DFT results

With DFT (PBEsol), we obtain for the band of the bend of OH bonded to Si (mixed with the Si-O stretch of OH bonded to Si; motion of the slab's own bonds; the higher in wavenumber of 2 such; 4 modes per cell) at the reacting site before the step O-SiMe3* + Al2Me6 → O-Al2Me5* + SiMe4 (earlier: SiMe3(NMe2) binds at O-H and loses NMe2 as HNMe2) on α-cristobalite SiO₂(101) surface with 4.9 single silanol groups per nm² (slab model with a cell area of 1.6 nm²) (remark: not checked against measurements; rough, from few k-points) an infrared band strength per cell, summed over the two in-plane axes of 350 km/mol.